DFT results

B1 yttrium(III) nitride by PBE => lattice constant a 4.906 Å; vs observed: a = 4.894 Å (B1)
spinel MnV2O4 by AM05 => elastic constant C33 214 GPa, elastic constant C44 50.9 GPa, elastic constant C66 50.9 GPa
CaPtO3 (Cmcm) by r2SCAN => energy of formation -1.8 eV/atom
tetragonal zircon bismuth vanadium tetraoxide by MS2 => energy of formation -2.0 eV/atom